Computed values

1. monoclinic CaSc$_{2}$Te$_{4}$ in P2/m, at 300 K: r²SCAN+rVV10 lattice component of thermal conductivity (κ$_{l}$) 4.5 W m-1 K-1, isotopically pure lattice thermal conductivity 4.6 W m-1 K-1, lattice thermal conductivity of a polycrystal with 100 nm grains 3.2 W m-1 K-1, lattice thermal diffusivity 3.5 mm²/s, volumetric heat capacity at constant volume 1.28 MJ/(m³ K), anharmonic linewidth/frequency (heat-capacity-weighted, %) 1.6
2. tetragonal MgHg$_{2}$CdSe$_{4}$ in I-42m, at 300 K: r²SCAN+rVV10 lattice component of thermal conductivity (κ$_{l}$) 0.57 W m-1 K-1, isotopically pure lattice thermal conductivity 0.58 W m-1 K-1, lattice thermal conductivity of a polycrystal with 100 nm grains 0.51 W m-1 K-1, lattice thermal diffusivity 0.41 mm²/s, volumetric heat capacity at constant volume 1.41 MJ/(m³ K), anharmonic linewidth/frequency (heat-capacity-weighted, %) 7.1
3. tetragonal RbLiU$_{2}$S$_{5}$ in I4/mcm, at 300 K: r2SCAN lattice component of thermal conductivity (κ$_{l}$) 1.9 W m-1 K-1, isotopically pure lattice thermal conductivity 1.9 W m-1 K-1, lattice thermal conductivity of a polycrystal with 100 nm grains 1.4 W m-1 K-1, lattice thermal diffusivity 1.1 mm²/s, volumetric heat capacity at constant volume 1.65 MJ/(m³ K), anharmonic linewidth/frequency (heat-capacity-weighted, %) 3.4
4. monoclinic Cu$_{3}$(OH)$_{2}$F$_{4}$ in P2$_{1}$/c, at 300 K: r2SCAN lattice thermal conductivity along the a axis 2.8 W m-1 K-1, κ$_{lat}$ (b axis) 2.2 W m-1 K-1, lattice part of the thermal conductivity along c 4.0 W m-1 K-1
5. wurtzite AlAs in P6$_{3}$mc, at 600 K: r2SCAN lattice thermal conductivity along the a axis 34 W m-1 K-1, κ$_{lat}$ (b axis) 34 W m-1 K-1, lattice part of the thermal conductivity along c 34 W m-1 K-1
6. monoclinic Al$_{3}$CrO$_{6}$ in Pc, at 300 K: r²SCAN+U lattice thermal conductivity along the a axis 29 W m-1 K-1, κ$_{lat}$ (b axis) 25 W m-1 K-1, lattice part of the thermal conductivity along c 25 W m-1 K-1
7. orthorhombic SrTeO$_{4}$ in Pbcn, at 300 K: r2SCAN lattice thermal conductivity along the a axis 3.2 W m-1 K-1, κ$_{lat}$ (b axis) 1.8 W m-1 K-1, lattice part of the thermal conductivity along c 3.9 W m-1 K-1
8. hexagonal FeGe, at 600 K: r2SCAN (remark: metallic, and in good metals electrons carry most of the heat; the lattice part leaves out scattering by electrons, so may be too high) lattice thermal conductivity along the a axis 4.0 W m-1 K-1, κ$_{lat}$ (b axis) 4.0 W m-1 K-1, lattice part of the thermal conductivity along c 4.5 W m-1 K-1
9. tetragonal Na$_{3}$AuO$_{2}$ in P4$_{2}$/mnm, at 300 K: r2SCAN lattice component of thermal conductivity (κ$_{l}$) 3.0 W m-1 K-1, isotopically pure lattice thermal conductivity 3.0 W m-1 K-1, lattice thermal conductivity of a polycrystal with 100 nm grains 2.2 W m-1 K-1, lattice thermal diffusivity 1.5 mm²/s, volumetric heat capacity at constant volume 2.04 MJ/(m³ K), anharmonic linewidth/frequency (heat-capacity-weighted, %) 3.2
10. ZrSeS in P21/m, at 600 K: r²SCAN+rVV10 lattice thermal conductivity along the a axis 4.9 W m-1 K-1, κ$_{lat}$ (b axis) 5.3 W m-1 K-1, lattice part of the thermal conductivity along c 1.1 W m-1 K-1
11. monoclinic BiI$_{2}$Br in C2/m, at 300 K: r²SCAN+rVV10 lattice component of thermal conductivity (κ$_{l}$) 0.49 W m-1 K-1, isotopically pure lattice thermal conductivity 0.49 W m-1 K-1, lattice thermal conductivity of a polycrystal with 100 nm grains 0.42 W m-1 K-1, lattice thermal diffusivity 0.49 mm²/s, volumetric heat capacity at constant volume 1.00 MJ/(m³ K), anharmonic linewidth/frequency (heat-capacity-weighted, %) 4.6
12. Li2Ba2US5 in C2/m, at 600 kelvin: r2SCAN lattice component of thermal conductivity (κ$_{l}$) 1.3 W m-1 K-1, isotopically pure lattice thermal conductivity 1.3 W m-1 K-1, lattice thermal conductivity of a polycrystal with 100 nm grains 1.1 W m-1 K-1, lattice thermal diffusivity 0.82 mm²/s, volumetric heat capacity at constant volume 1.64 MJ/(m³ K), anharmonic linewidth/frequency (heat-capacity-weighted, %) 5.3
13. monoclinic Mg$_{2}$NiTa$_{2}$O$_{8}$ in C2/c, at 600 K: r²SCAN+U lattice thermal conductivity along the a axis 2.7 W m-1 K-1, κ$_{lat}$ (b axis) 2.9 W m-1 K-1, lattice part of the thermal conductivity along c 3.5 W m-1 K-1
14. orthorhombic LaYO$_{3}$ in Ibca, at 300 K: r2SCAN lattice component of thermal conductivity (κ$_{l}$) 5.8 W m-1 K-1, isotopically pure lattice thermal conductivity 5.8 W m-1 K-1, lattice thermal conductivity of a polycrystal with 100 nm grains 3.3 W m-1 K-1, lattice thermal diffusivity 2.8 mm²/s, volumetric heat capacity at constant volume 2.10 MJ/(m³ K), anharmonic linewidth/frequency (heat-capacity-weighted, %) 2.1
15. CuCoO$_{2}$ delafossite, at 300 K: r²SCAN+U lattice component of thermal conductivity (κ$_{l}$) 120 W m-1 K-1, isotopically pure lattice thermal conductivity 120 W m-1 K-1, lattice thermal conductivity of a polycrystal with 100 nm grains 46 W m-1 K-1, lattice thermal diffusivity 40 mm²/s, volumetric heat capacity at constant volume 2.99 MJ/(m³ K), anharmonic linewidth/frequency (heat-capacity-weighted, %) 1.1
16. ZnBeS2 in I-42d, at 600 K: r2SCAN lattice thermal conductivity along the a axis 9.0 W m-1 K-1, κ$_{lat}$ (b axis) 9.0 W m-1 K-1, lattice part of the thermal conductivity along c 8.9 W m-1 K-1
17. triclinic SnP$_{2}$O$_{7}$ in P-1, at 600 K: r2SCAN lattice thermal conductivity along the a axis 2.1 W m-1 K-1, κ$_{lat}$ (b axis) 1.9 W m-1 K-1, lattice part of the thermal conductivity along c 1.8 W m-1 K-1
18. orthorhombic Zn$_{3}$WN$_{4}$ in Pmn2$_{1}$, at 600 K: r2SCAN lattice thermal conductivity along the a axis 16 W m-1 K-1, κ$_{lat}$ (b axis) 14 W m-1 K-1, lattice part of the thermal conductivity along c 18 W m-1 K-1
19. MgTeO4 in Cmmm, at 300 K: r2SCAN lattice thermal conductivity along the a axis 30 W m-1 K-1, κ$_{lat}$ (b axis) 11 W m-1 K-1, lattice part of the thermal conductivity along c 50 W m-1 K-1
20. Sr2H3I in P-3m1, at 300 K: r2SCAN lattice thermal conductivity along the a axis 2.0 W m-1 K-1, κ$_{lat}$ (b axis) 2.0 W m-1 K-1, lattice part of the thermal conductivity along c 2.0 W m-1 K-1
21. orthorhombic NaCdVO$_{4}$ in Cmcm, at 300 K: r2SCAN lattice component of thermal conductivity (κ$_{l}$) 2.4 W m-1 K-1, isotopically pure lattice thermal conductivity 2.4 W m-1 K-1, lattice thermal conductivity of a polycrystal with 100 nm grains 2.0 W m-1 K-1, lattice thermal diffusivity 0.99 mm²/s, volumetric heat capacity at constant volume 2.42 MJ/(m³ K), anharmonic linewidth/frequency (heat-capacity-weighted, %) 5.9
22. CoCrSbO6 in P42nm, at 600 K: r²SCAN+U lattice thermal conductivity along the a axis 8.9 W m-1 K-1, κ$_{lat}$ (b axis) 8.9 W m-1 K-1, lattice part of the thermal conductivity along c 10 W m-1 K-1
23. orthorhombic Cu$_{2}$ZnSnTe$_{2}$Se$_{2}$ in Fmm2, at 300 K: r²SCAN+rVV10 lattice component of thermal conductivity (κ$_{l}$) 6.9 W m-1 K-1, isotopically pure lattice thermal conductivity 7.0 W m-1 K-1, lattice thermal conductivity of a polycrystal with 100 nm grains 3.3 W m-1 K-1, lattice thermal diffusivity 4.4 mm²/s, volumetric heat capacity at constant volume 1.57 MJ/(m³ K), anharmonic linewidth/frequency (heat-capacity-weighted, %) 2.0
24. hcp Re in P63/mmc, at 600 K: r2SCAN (remark: metallic, and in good metals electrons carry most of the heat; by r2SCAN, their part is 49 W/(m K) at 300 K; the lattice part leaves out scattering by electrons, so may be too high) lattice thermal conductivity along the a axis 21 W m-1 K-1, κ$_{lat}$ (b axis) 21 W m-1 K-1, lattice part of the thermal conductivity along c 29 W m-1 K-1
25. monoclinic Dy$_{2}$O$_{2}$(SO$_{4}$) in C2/c, at 300 K: r2SCAN lattice component of thermal conductivity (κ$_{l}$) 4.1 W m-1 K-1, isotopically pure lattice thermal conductivity 4.2 W m-1 K-1, lattice thermal conductivity of a polycrystal with 100 nm grains 3.3 W m-1 K-1, lattice thermal diffusivity 1.7 mm²/s, volumetric heat capacity at constant volume 2.49 MJ/(m³ K), anharmonic linewidth/frequency (heat-capacity-weighted, %) 1.7
26. gamma-MnO(OH), at 300 K: r²SCAN+U lattice component of thermal conductivity (κ$_{l}$) 19 W m-1 K-1, isotopically pure lattice thermal conductivity 19 W m-1 K-1, lattice thermal conductivity of a polycrystal with 100 nm grains 12 W m-1 K-1, lattice thermal diffusivity 6.6 mm²/s, volumetric heat capacity at constant volume 2.89 MJ/(m³ K), anharmonic linewidth/frequency (heat-capacity-weighted, %) 1.2
27. cubic Nb$_{3}$Al$_{2}$C in P4$_{1}$32, at 600 K: r2SCAN (remark: metallic, and in good metals electrons carry most of the heat; the lattice part leaves out scattering by electrons, so may be too high) lattice component of thermal conductivity (κ$_{l}$) 6.3 W m-1 K-1, isotopically pure lattice thermal conductivity 6.4 W m-1 K-1, lattice thermal conductivity of a polycrystal with 100 nm grains 4.4 W m-1 K-1, lattice thermal diffusivity 2.4 mm²/s, volumetric heat capacity at constant volume 2.65 MJ/(m³ K), anharmonic linewidth/frequency (heat-capacity-weighted, %) 0.74
28. hexagonal SrCaAs$_{2}$ in P-62m, at 600 K: r²SCAN+rVV10 lattice component of thermal conductivity (κ$_{l}$) 2.1 W m-1 K-1, isotopically pure lattice thermal conductivity 2.1 W m-1 K-1, lattice thermal conductivity of a polycrystal with 100 nm grains 1.5 W m-1 K-1, lattice thermal diffusivity 1.4 mm²/s, volumetric heat capacity at constant volume 1.45 MJ/(m³ K), anharmonic linewidth/frequency (heat-capacity-weighted, %) 3.5
29. defect chalcopyrite MgGa$_{2}$Se$_{4}$, at 600 K: r²SCAN+rVV10 lattice thermal conductivity along the a axis 2.7 W m-1 K-1, κ$_{lat}$ (b axis) 2.7 W m-1 K-1, lattice part of the thermal conductivity along c 4.0 W m-1 K-1
30. CoWO3F2 in Cmcm, at 300 kelvin: r²SCAN+U lattice thermal conductivity along the a axis 2.8 W m-1 K-1, κ$_{lat}$ (b axis) 2.1 W m-1 K-1, lattice part of the thermal conductivity along c 1.9 W m-1 K-1
31. orthorhombic CsSmCdTe$_{3}$ in Cmcm, at 300 K: r²SCAN+rVV10 lattice thermal conductivity along the a axis 1.4 W m-1 K-1, κ$_{lat}$ (b axis) 0.42 W m-1 K-1, lattice part of the thermal conductivity along c 0.97 W m-1 K-1
32. monoclinic GaTaO$_{4}$ in C2/m, at 300 K: r2SCAN lattice component of thermal conductivity (κ$_{l}$) 9.0 W m-1 K-1, isotopically pure lattice thermal conductivity 9.0 W m-1 K-1, lattice thermal conductivity of a polycrystal with 100 nm grains 4.9 W m-1 K-1, lattice thermal diffusivity 3.6 mm²/s, volumetric heat capacity at constant volume 2.48 MJ/(m³ K), anharmonic linewidth/frequency (heat-capacity-weighted, %) 2.3